Calculated properties

| formula | case | method | remark | 0 K thermochemical threshold energy [eV] |
|---|---|---|---|---|
| electron-induced dipolar dissociation of gaseous C2H3Cl into H⁻ and rearranged CHClCH⁺ | parent molecule: chloroethylene | r2SCAN-D4//ωB97X-D3(BJ) | not checked against measurements | 11.89 |